Q: What does r²SCAN+rVV10 give for K2TeI4Cl2 (C2/m)?
A: The K 3p electron count per atom (filled states) is 6.0, the barycentre of the filled part of the K 3p band referenced to the valence band edge E_v is -13.10 eV, the Te 5s electron count per atom (filled states) is 2.0, the barycentre of the filled part of the Te 5s band referenced to the valence band edge E_v is -11.06 eV, the Te 5p electron count per atom (filled states) is 3.0 and the I 5p electron count per atom (filled states) is 5.4.

Q: What does r2SCAN give for ordered Hf0.5Ti0.5N (I41/amd)?
A: The imaginary part of the interband dielectric function at 0.5 eV is 86, the imaginary part of the interband dielectric function at 0.75 eV is 16, the imaginary part of the interband dielectric function at 1 eV is 5.6, the imaginary part of the interband dielectric function at 1.25 eV is 2.9, the imaginary part of the interband dielectric function at 1.5 eV is 2.0 and the imaginary part of the interband dielectric function at 2 eV is 1.4.